First-principles data

bare tetragonal W2N(001), of the β-Mo2N type, etch step HF(g) → F (on 1 W) + H (on 1 N) (HF splitting its H-F bond, starting over W and N), 1.46 nm² cell / r²SCAN+rVV10 (remark: its electronic state is in doubt; the surface is metastable, as it has a lower form) / zero-point correction to the activation barrier (from the adsorbed state) -0.07 eV / zero-point correction to the adsorption energy before reaction 0.03 eV
adsorbate-free Re(0001), reaction N2H4 → NHNH2* + H* (dissociative adsorption), 1.05 nm² surface cell / r²SCAN+rVV10 / zero-point correction to the activation barrier (from the adsorbed state) -0.24 eV / zero-point correction to the transition-state energy (relative to the separated reactants) -0.16 eV / zero-point correction to the adsorption energy before reaction 0.08 eV / zero-point correction to the reaction energy (from the separated reactants to the product) -0.05 eV
otherwise Cl-saturated Ge(001)(2×1), reaction Br* + H* → HBr(g) (recombinative desorption) at the two atoms of one dimer (Ge-Br and Sn-H), 2.56 nm² surface cell / r²SCAN+rVV10 / zero-point correction to the activation barrier -0.08 eV / zero-point correction to the reaction energy (to the separated products) -0.05 eV
CuCl(110) slab, ligand transfer Cl* + Si(CH3)3(NMe2) → NMe2* + SiCl(CH3)3, which hands NMe2 to a top Cu atom (originally bonded to 3 Cl), 1.60 nm² surface cell / r²SCAN+rVV10 (remark: the whole slab distorted, so it may not be the real surface) / zero-point correction to the activation barrier (from the adsorbed state) -0.02 eV / zero-point correction to the transition-state energy (relative to the separated reactants) -0.01 eV / zero-point correction to the adsorption energy before reaction 0 eV
Ge(100)-(2×1), with one Br on each dimer atom, etch step (*Ge)2(*GeBr)GeBr + HF(g) → (*Ge)2GeBrF + *GeHBr (HF breaking the Ge-Ge dimer bond), 1.28 nm² cell / r²SCAN+rVV10 / zero-point correction to the activation barrier (from the adsorbed state) -0.11 eV / zero-point correction to the transition-state energy (relative to the separated reactants) -0.06 eV / zero-point correction to the adsorption energy before reaction 0.05 eV / zero-point correction to the reaction energy (from the separated reactants to the product) 0.00 eV
adsorbate-free Co(0001), reaction OH* → O* + H* (ligand's decomposition on a metal; following H2O → OH* + H), 0.84 nm² surface cell / r²SCAN+rVV10 / zero-point correction to the activation barrier -0.18 eV / zero-point correction to the reaction energy -0.10 eV
RuAl(110) surface carrying 4.0 Cl atoms per nm² on its terrace, etch step *RuCl3 + *Cl → RuCl4(g) (the Ru is an adatom, and takes Cl from the terrace), 1.00 nm² surface cell / r²SCAN+rVV10 (remark: r2SCAN+rVV10's magnetism here may be an artefact) / zero-point correction to the activation barrier -0.01 eV
4H-SiC(0001) slab whose top Si atoms each carry one F, etch step (*C)3SiF + F(g) → (*C)2SiF2 + *C• (F• breaking the Si-C back bond, from the Si side), 0.98 nm² surface cell / r²SCAN+rVV10 (remark: on the hexagonally stacked one of this polytype's two terraces) / zero-point correction to the activation barrier (from the adsorbed state) 0.00 eV / zero-point correction to the transition-state energy (relative to the separated reactants) 0.01 eV / zero-point correction to the adsorption energy before reaction 0.01 eV / zero-point correction to the reaction energy (from the separated reactants to the product) 0.06 eV
hydroxylated α-phase Al2O3(0001) at 15.3 bridging OH per nm², reaction O-H* + TiCp(NMe2)3 → O-Ti(C5H5)(NMe2)2* + HNMe2 (first ligand exchange), 1.37 nm² supercell / r²SCAN+rVV10 / zero-point correction to the activation barrier (from the adsorbed state) -0.11 eV / zero-point correction to the transition-state energy (relative to the separated reactants) -0.09 eV / zero-point correction to the adsorption energy before reaction 0.02 eV
clean (110)-oriented GaAs surface, reaction Al(CH3)3(g) → Al(CH3)2* + CH3* (dissociative adsorption; Al(CH3)2 goes to the Ga atom and CH3 to the As atom) at two top atoms that face each other across a trough (bare Ga and bare As), 1.35 nm² surface cell / r²SCAN+rVV10 / zero-point correction to the activation barrier (from the adsorbed state) -0.03 eV / zero-point correction to the transition-state energy (relative to the separated reactants) 0.01 eV / zero-point correction to the adsorption energy before reaction 0.04 eV / zero-point correction to the reaction energy (from the separated reactants to the product) 0.05 eV
β-Si3N4(0001) with 6.0 NH2 and 6.0 NH per nm², etch step (*N)TiF3 + HCl(g) → *NH + TiClF3(g) (HCl breaking the last Ti-N back bond; once the site has reacted with 2 HF; Ti in place of the reacting Si atom; the site also has a dative bond to *NH; the site also has a dative bond to *NH2), 1.50 nm² cell / r²SCAN+rVV10 (remark: a proton is already shared or passed in the adsorbed state; the reference surface relaxed to a lower form) / zero-point correction to the activation barrier (from the adsorbed state) -0.17 eV / zero-point correction to the adsorption energy before reaction 0.18 eV
OH-terminated α-cristobalite SiO2(101), 4.9 single SiOH/nm², reaction O-Ni(dmamp)* + H2O → O-Ni(OH)* + Hdmamp (co-reactant's ligand exchange; following O-H* + Ni(dmamp)2 → O-Ni(dmamp)* + Hdmamp; the grafted Ni is bonded to one O and one OH of the surface; dmamp = 1-dimethylamino-2-methyl-2-propoxo), 1.63 nm² surface cell / r²SCAN+rVV10 (remark: the reference surface isn't in its lowest form; the reference surface relaxed to a lower form) / zero-point correction to the activation barrier (from the adsorbed state) -0.12 eV
hydroxylated β-Ga2O3(010) with a terminal-OH coverage of 5.8 per nm² and a bridging-OH coverage of 5.8 per nm², reaction OH* + MeOH → OMe* + H2O (surface group's replacement), 1.37 nm² surface cell / r²SCAN+rVV10 / zero-point correction to the activation barrier (from the adsorbed state) -0.11 eV / zero-point correction to the transition-state energy (relative to the separated reactants) -0.03 eV / zero-point correction to the adsorption energy before reaction 0.08 eV / zero-point correction to the reaction energy (from the separated reactants to the separated products) -0.05 eV
bare wz-ZnO(10-10), ligand transfer O* + SOBr2 → O-SOBr* + Br*, which hands Br to a top Zn atom (originally bonded to 3 O), 1.34 nm² surface cell / r²SCAN+rVV10 (remark: other bonds change too; the saddle covers only a later part of the step) / zero-point correction to the activation barrier (from the start of the path) 0.00 eV / zero-point correction to the transition-state energy (relative to the separated reactants) 0.02 eV
hydroxylated rutile SnO2(110) with 4.7 terminal OH and 4.7 bridging OH per nm², reaction O-SnBr3* + H2O → O-SnBr2(OH)* + HBr (co-reactant's ligand exchange; following O-H* + SnBr4 → O-SnBr3* + HBr; the grafted Sn is bonded to one O and one OH of the surface), 1.29 nm² surface cell / r²SCAN+rVV10 (remark: sensitive to the slab's thickness) / zero-point correction to the activation barrier (from the adsorbed state) -0.14 eV / zero-point correction to the transition-state energy (relative to the separated reactants) -0.03 eV / zero-point correction to the adsorption energy before reaction 0.11 eV / zero-point correction to the reaction energy (from the separated reactants to the separated products) -0.05 eV
clean InP(110) surface, etch step *PH2 + *PH → *P + PH3(g) (PH3 forming from PH2 and a neighbouring PH; once the site has reacted with 3 HCl), 1.47 nm² surface cell / r²SCAN+rVV10 (remark: the initial surface may have a lower form; the reference surface relaxed to a lower form; the saddle covers only a later part of the step) / zero-point correction to the activation barrier (from the start of the path) -0.08 eV
Si(100)-(2×1), with one H on each dimer atom, reaction Si-H* + Ga(NMe2)3 → Si-Ga(NMe2)2* + HNMe2 (ligand exchange on a hydrogen-ended surface), 1.18 nm² cell / r²SCAN+rVV10 / zero-point correction to the activation barrier (from the adsorbed state) -0.03 eV / zero-point correction to the transition-state energy (relative to the separated reactants) -0.02 eV / zero-point correction to the adsorption energy before reaction 0.01 eV / zero-point correction to the reaction energy (from the separated reactants to the separated products) 0.09 eV
β-phase ZrF4(100), ligand transfer F* + CH3COOH → CH3COO* + HF, which hands CH3COO to a top Zr atom (originally bonded to 6 F), 1.54 nm² surface cell / r²SCAN+rVV10 / zero-point correction to the activation barrier (from the adsorbed state) -0.08 eV / zero-point correction to the transition-state energy (relative to the separated reactants) 0.00 eV / zero-point correction to the adsorption energy before reaction 0.08 eV
S-deficient monolayer MoS2 lacking one in 16 of the top-layer S atoms, etch step O2(g) → O (on 1 Mo and 1 S) + O (on 3 Mo) (O2 breaking its O-O bond), 1.40 nm² surface cell / r²SCAN+rVV10 / zero-point correction to the activation barrier (from the adsorbed state) -0.06 eV / zero-point correction to the transition-state energy (relative to the separated reactants) 0.03 eV / zero-point correction to the adsorption energy before reaction 0.09 eV / zero-point correction to the reaction energy (from the separated reactants to the product) 0.09 eV
adsorbate-free Pt(111), reaction Me* → CH2* + H* (ligand's decomposition on a metal; following CH4 → Me* + H), 1.07 nm² surface cell / r²SCAN+rVV10 (remark: its electronic state is in doubt) / zero-point correction to the activation barrier -0.12 eV / zero-point correction to the reaction energy -0.14 eV
hydroxylated monoclinic HfO2(-111) surface bearing 2.3 terminal OH and 2.3 bridging OH per nm², reaction OH* + MeOH → OMe* + H2O (surface group's replacement), 1.31 nm² supercell / r²SCAN+rVV10 / zero-point correction to the activation barrier (from the adsorbed state) -0.01 eV / zero-point correction to the transition-state energy (relative to the separated reactants) 0.06 eV / zero-point correction to the adsorption energy before reaction 0.07 eV / zero-point correction to the reaction energy (from the separated reactants to the separated products) -0.04 eV
H-covered Si0.5Ge0.5(100) surface (2×1, 1 H on each dimer atom), etch step (*Ge)(*Si)(*SiH)GeF + HF(g) → (*Si)(*SiH)GeF2 + *GeH (HF breaking the Ge-Ge back bond), reactive Ge (initial bond lengths to F, Si, Si, Ge of 1.77, 2.40, 2.47, 2.44 Å), scission of the 2.44 Å bond, 1.22 nm² supercell / r²SCAN+rVV10 (remark: one random arrangement of the alloy) / zero-point correction to the activation barrier (from the adsorbed state) -0.14 eV / zero-point correction to the transition-state energy (relative to the separated reactants) -0.07 eV / zero-point correction to the adsorption energy before reaction 0.08 eV / zero-point correction to the reaction energy (from the separated reactants to the product) 0.01 eV
hydroxylated hexagonal La2O3(0001), with 10.0 OH per nm², reaction O-H* + HfCp(NMe2)3 → O-Hf(C5H5)(NMe2)2* + HNMe2 (first ligand exchange), 1.20 nm² supercell / r²SCAN+rVV10 / zero-point correction to the activation barrier (from the adsorbed state) -0.11 eV / zero-point correction to the transition-state energy (relative to the separated reactants) -0.05 eV / zero-point correction to the reaction energy (from the separated reactants to the separated products) 0.04 eV
(-111) surface of monoclinic ZrO2, hydroxylated with 4.5 bridging OH per nm², reaction O-H* + Zr(NEt2)4 → O-Zr(NEt2)3* + HNEt2 (first ligand exchange), 1.33 nm² supercell / r²SCAN+rVV10 / zero-point correction to the activation barrier (from the adsorbed state) -0.10 eV / zero-point correction to the transition-state energy (relative to the separated reactants) -0.11 eV / zero-point correction to the reaction energy (from the separated reactants to the separated products) 0.01 eV